DFT results

We ran HSE06+BSE on La1 O6 Pt1 Sb1 [P312, #149] (-0.8% biaxial strain in the (10-10) plane) (remark: doubtful) and found that its binding energy of the lowest direct exciton is 1.789 eV.
When C5H6N2O5 [P-1, #2] (at 2 GPa) is calculated with G0W0+BSE, the binding energy of the lowest direct exciton is 1.697 eV, the energy of the lowest bright exciton is 3.985 eV and the refractive index at 589 nm with excitons is 1.770.